Computed values

The (110) face of CdSb2 (Pna21, No. 33) was studied in r2SCAN, where its E_surf equals 0.33 J/m2. Within PBEsol, the (112) face of TiMnCo4Zn2 (P4/mmm, No. 123) is found to have an E_surf of 2.47 J/m2. Within Boltzmann equation in r2SCAN, stannite Cu2CdGeSe4 (I-42m) is found to have an off-diagonal share of the lattice thermal conductivity at 300 K from r2SCAN Boltzmann transport of 2.85 %, a max-to-min anisotropy ratio of the phonon thermal conductivity at 300 K from r²SCAN BTE calculations of 1.10, a lattice contribution to the thermal conductivity along the least conducting axis at 300 K, calculated by solving the BTE with the r²SCAN functional of 3.93 W/mK, a ⟨Γ/ω⟩ (phonon BTE, r2SCAN, 300 K) of 3.83 % and a lattice thermal conductivity (κxx + κyy + κzz)/3 at 300 K in r2SCAN of 4.2 W/mK. Within r2SCAN, LiCuBeSiS4 (I-4, No. 82) (temperature: 300) is found to have a lattice thermal conductivity along the most conductive direction at 300 K (BTE, r2SCAN) of 7.83 W/mK, a r2SCAN-BTE orientationally averaged lattice thermal conductivity at 300 K in the isotopically pure limit of 7.55 W/mK, a proportion of heat-carrying phonon scattering due to four-phonon interactions in an r2SCAN BTE calculation at 300 K of 8.2 %, a cutoff MFP giving half of the total lattice thermal conductivity at 300 K by the BTE with the r2SCAN meta-GGA of 139.6 nm, a BTE-calculated LTC along the a axis at 300 K using r2SCAN of 7.31 W/mK and a lattice thermal conductivity along the b axis at 300 K (BTE, r2SCAN) of 7.31 W/mK. Within r2SCAN, the (10-10) face of Sc3Os3Ge2Si (P-62m, No. 189) is found to have an E_surf of 2.19 J/m2. Within PBEsol, the (001) face of La2YMg2 (I4/mmm, No. 139) is found to have an E_surf of 0.89 J/m2. CaTa2CN2 (P63/mmc, No. 194) was studied in r2SCAN, where its magnetic moment equals 0.00 μ_B/atom. TiSnF6 (R-3) was studied in r2SCAN, of the electrons alone, at long wavelengths, where its double refraction equals 0.063 and its index of refraction equals 1.753. ordered W0.5Mo0.5Se2 (P-6m2, No. 187) (carriers: holes) was studied in full matrix elements in PBEsol, on HSE06's bands, where its μh from full matrix elements equals 1100 cm2/V·s. Within linear response in PBEsol, Sc4Nb5C4N5 (P-3m1, No. 164) is found to have an EPC constant λ of 0.75. Within r2SCAN+rVV10, MoB2S4 (P-6m2, No. 187) is found to have a calculated bandgap energy of 1.42 eV. Within a learned potential, on a structure that the potential relaxed and DFT didn't, Zr2Nb12N (P4/mmm, No. 123) is found to have a MLIP-relaxed volume (no DFT relaxation) of 17.48 Å^3/atom, a formation energy from a machine-learning potential on its own relaxed structure without DFT relaxation of -0.223 eV/atom and a MLIP energy above competing phases (MLIP-relaxed structure, no DFT relaxation) of 46 meV atom⁻¹. Within phonons at Γ and the response to a field (r2SCAN+rVV10), PbSb2Te4 (R-3m, No. 166) (temperature: 600, bands: hse06, carriers: holes, doping: 19) is found to have a static dielectric constant εs (AMSET input) of 156.1 and an effective polar optical phonon energy ħω_po of 17 meV. Within r2SCAN, ZnAl2Zr6N9 (R3m, No. 160) is found to have a magnetic moment of 0.00 μ_B/atom. Cu3TaTe4 (P-43m, No. 215) (temperature: 300) was studied in Boltzmann equation in r2SCAN, where its orientation-averaged phonon thermal conductivity at 300 K from r²SCAN Boltzmann transport calculations equals 4.42 W/mK, its lattice contribution to the thermal conductivity along the least conducting axis at 300 K, calculated by solving the BTE with the r²SCAN functional equals 4.42 W/mK, its max-to-min anisotropy ratio of the phonon thermal conductivity at 300 K from r²SCAN BTE calculations equals 1.00, its ⟨Γ/ω⟩ (phonon BTE, r2SCAN, 300 K) equals 1.24 % and its off-diagonal share of the lattice thermal conductivity at 300 K from r2SCAN Boltzmann transport equals 0.98 %. LiIn3Ta2O6 (P63/mcm) was studied in r2SCAN+rVV10, where its crystal density equals 7.46 g cm⁻³, its E_hull (compound itself excluded from the hull) equals 144 meV atom⁻¹, its cohesive energy per atom equals 5.77 eV/atom and its density of states at the Fermi level equals 0.20 per eV per atom. The (010) face of V2BeSi3 (C2221, No. 20) was studied in r2SCAN, where its E_surf equals 2.50 J/m2. Within r2SCAN+rVV10, BaSi2PN5 (P212121, No. 19) is found to have an E_f of -1.29 eV/atom. HfTa8Pt8AuGa9 (P31m, No. 157) was studied in HSE06, where its calculated bandgap energy equals 1.65 eV. Pd2HfS6 (P-3m1, No. 164) (start: r²SCAN, carriers: electrons) was studied in G0W0 from r2SCAN, with spin-orbit coupling where it matters, averaged at 300 K, over all directions, where its average electron effective mass me* from G0W0 equals 0.64 m₀. Within r2SCAN, GeSi2N4 (Cc, No. 9) is found to have a crystal density of 3.96 g cm⁻³, an E_hull (compound itself excluded from the hull) of 7 meV atom⁻¹ and a cohesive energy per atom of 5.51 eV/atom. Sr3SnSe2S2 (Cm, No. 8) was studied in r2SCAN+rVV10, where its bulk modulus equals 44 GPa. Within PBEsol, Sc2Be2Se (P-6m2, No. 187) is found to have a bulk modulus of 89 GPa. Within r2SCAN, SiAsS (Pnma, No. 62) is found to have a magnetic moment of 0.00 μ_B/atom.